Simulation summary

We ran ωB97M-V/C-PCM//B3LYP-D4 on aqueous Si-N acid hydrolysis of Si(NH2)3-NH2 (SiN cluster model) with H3O⁺ (3 further explicit waters, etchant at 1 mol/L, an alternative to the lowest path found, associative path) (remark: this method missed its lab check; ωB97M-V's Si-N barriers are far below those from measured etch rates) and found that its free energy of activation ΔG_act (25 °C, max. rise from reactants or any prior minimum) is 35.1 kJ mol⁻¹.
We ran r2SCAN on crystalline InP (F-43m) containing 6.25 Te_P impurities per hundred P sites (1.2×10²¹ cm⁻³) (periodic array of neutral dopants, at the undoped r2SCAN+rVV10 lattice, no spin-orbit coupling) (remark: the same calculation in HSE06 missed its lab check; the sampled k-points may miss some valleys) and found that its increase in the optical gap ΔE_g,opt (undoped host, equal electron density in jellium) is 1.107 eV, its optical mass of the pristine host at the same free-electron density with compensating jellium is 0.300 m_0 and its Drude plasma frequency of the pristine host with the same electron concentration and a uniform compensating background is 2.37 eV.
When a T-phase (P42/nmc) Hf0.5Zr0.5O2 (112) film with 8 layers of metal ions and vacuum on both sides (indexed on a 3.6 × 3.6 × 5.2 Å cell, Hf and Zr in alternate planes, with 1 × (O replaced by 2 F) on each face per 37 Å² cell) is calculated with PBEsol on r2SCAN+rVV10 geometries (remark: not checked against measurements; the film left that phase as it relaxed, and what it became depends on the search; rough, as the bare film leaves this phase), the energy of the exchange reaction between the bare film and HF, evolving H2O, per O replaced by 2 F (negative if exothermic) is -2.889 eV.
When an O atom (bonded to 2 In and 1 Ga; 3.01 Å from the defect) at an O vacancy holding one H (charge -1; as H on metal; the missing O was bonded to 2 In, 1 Ga and 1 Zn; nearest metals Zn at 1.6 Å, In at 2.0 Å, In at 2.7 Å, Ga at 3.3 Å and Zn at 3.4 Å) in amorphous InGaZnO4 with a low mass density of 5.53 g cm⁻³ is calculated with r2SCAN (remark: such values missed their lab check; a learned potential made the glass; metals trap two of the electrons, and in HSE06 such forms are almost never as stable as charge +1; includes a lasting rearrangement of the glass), the ¹⁷O QCC (C_Q) is 4.03 MHz and the quadrupole asymmetry parameter η is 0.73.
We ran B3LYP-D4/C-PCM with no outer waters on [Ni(H2PO4)(H2O)5]⁺ dissolved in water (octahedral, triplet, ligand bound by 1 phosphoryl O, protonated at phosphoryl O ×2; ligand, in any protonation state: phosphate) and found that its highest ν_harm is 3824 1/cm.
We ran PBE0-D3(BJ)//ωB97X-D3(BJ) on gas-phase SiH3F fragmenting into SiH3 and atomic fluorine (remark: not checked against measurements) and found that its bond dissociation energy D_0 is 6.17 eV.
When the reaction aniline → C6H6N* + H* (by C-H scission) on bare (10-10) face of ruthenium (0.92 nm² cell) is calculated with r2SCAN+rVV10 (remark: not checked against measurements; r2SCAN+rVV10's magnetism here may be an artefact), the adsorbed-product state energy with respect to the isolated reactants is -3.59 eV.
When an N atom (in C2H8NSi; bonded to 2 C and Si, and to Mo of the surface) of reacted SiH3(NMe2) (split into C2H8NSi (on Mo and O) and H (on Mo)) on Mo(110) with half a monolayer of O adsorbed at three-fold hollows in a (2×1) pattern (coverage 0.89 per nm²) is calculated with r2SCAN on r2SCAN+rVV10 geometries (remark: other products may be lower), the Bader charge on N in the ground state is -1.51 e, the Bader charge on N in the core-hole state, including the charge of the hole is -1.33 e and the ΔN_Bader of the adsorbate (core-hole state minus ground state, overestimates charge transfer) is 0.33.
When a C atom (bonded to 3 H and C) of intact adsorbed EtOH on bare TiN(100) (coverage 0.86 per nm²) is calculated with r2SCAN on r2SCAN+rVV10 geometries (remark: the hole is probably overscreened in this small cell), the Bader charge on C in the core-hole state, including the charge of the hole is -1.17 e and the ΔN_Bader of the adsorbate (core-hole state minus ground state, overestimates charge transfer) is 0.59.
We ran DD-PBE0 on substitutional F on the O site in amorphous Ga-Zn-O (Ga:Zn = 2:1) (at an O site originally bonded to Ga at 1.80 Å, Ga at 1.84 Å, Zn at 2.13 Å) (remark: a learned potential made the glass; not checked against measurements; one site in one model) and found that its V_O filling energy per ½F2 (charge 0 vacant, +1 occupied, ε_F at the CBM, negative if energy is released) is -2.93 eV and its V_O filling energy per ½F2 (charge +2 vacant, +1 occupied, ε_F at the CBM, negative if energy is released) is -4.97 eV.
When an O atom (bonded to 2 In and 1 Ga; 2.89 Å from the defect) (the higher in coupling of 2 such) at an O vacancy holding one H (charge -1; as H on metal; the missing O was bonded to 1 In and 2 Ga; nearest metals Ga at 1.8 Å, In at 2.0 Å, Ga at 2.7 Å, Ga at 3.0 Å and Ga at 3.5 Å) in amorphous oxide of In and Ga in the atomic ratio 3:1 is calculated with HSE06 on r2SCAN geometries (remark: such values missed their lab check; a learned potential made the glass; it may ionize in a larger cell; metals trap two of the electrons, and in HSE06 such forms are almost never as stable as charge +1; the sign means little, as η is near 1), the ¹⁷O QCC (C_Q) is -4.82 MHz.
We ran HSE06 on r2SCAN geometries on an O atom (neighbours Ga at 1.83 Å (which has 4 O), Zn at 1.90 Å (3 O), Zn at 2.01 Å (4 O); 2.82 Å from the defect) at an O vacancy (charge 0; the missing O was bonded to 1 Ga and 3 Zn; nearest metals Zn at 1.5 Å, Ga at 1.7 Å, Zn at 2.0 Å, Zn at 3.1 Å and Zn at 3.2 Å) in amorphous Ga-Zn oxide (Ga:Zn = 1:2) (remark: such values missed their lab check; a learned potential made the glass) and found that its ¹⁷O QCC (C_Q) is 4.22 MHz and its quadrupole asymmetry parameter η is 0.05.
When the gas-phase silylation TaCl5 + Si2Cl6 → Ta(SiCl3)Cl4 + SiCl4 is calculated with transition-state theory with Eckart tunneling on r2SCAN-D4//ωB97X-D3(BJ) (remark: not checked against measurements; a far lower saddle may exist), the log₁₀ of the second-order rate constant (cm³ molecule⁻¹ s⁻¹) in the infinite-pressure limit at 100 °C is -41.2, the log₁₀ of the second-order rate constant (cm³ molecule⁻¹ s⁻¹) in the infinite-pressure limit at 200 °C is -35.9, the log₁₀ of the second-order rate constant (cm³ molecule⁻¹ s⁻¹) in the infinite-pressure limit at 300 °C is -32.3 and the log₁₀ of the second-order rate constant (cm³ molecule⁻¹ s⁻¹) in the infinite-pressure limit at 400 °C is -29.8.
We ran r2SCAN+rVV10//rev-vdW-DF2 on SiH3OC(CF3)(CHC(CF3)(O))/Cu(111) (remark: the same calculation in rev-vdW-DF2 missed its lab check) and found that its adsorption energy, with more negative values meaning stronger binding is -1.49 eV and its formation energy referenced to gas-phase H2O, CH4, SiH4, HF and H2 is 8.81 eV.
We ran HSE06-D3(BJ)//r2SCAN+rVV10 on the ligand transfer F* + NbCl5 → Cl* + NbFCl4, which hands Cl to a top Ga atom (originally bonded to 3 F and 2 O) on fluorinated beta-Ga2O3(010), 11.6 F/nm² (1.37 nm² cell) (remark: r2SCAN+rVV10 missed its lab check on barriers; a higher saddle may lie on the way; a lower path may exist; the surface is metastable, as it has a lower form) and found that its intrinsic barrier from the adsorbed state is 0.53 eV, its E_TS relative to the separated reactants is -1.44 eV and its backward barrier from the adsorbed product state is 0.09 eV.
When monoclinic (P21/c) Hf0.5Zr0.5O2 with Ga on 12.5% of the cation sites and compensating vacancies on 3.12% of the O sites (stress-free, one quasi-random Hf14Zr14Ga4O62 cell) is calculated with HSE06 (remark: not checked against measurements), the mean optical dielectric constant is 4.28.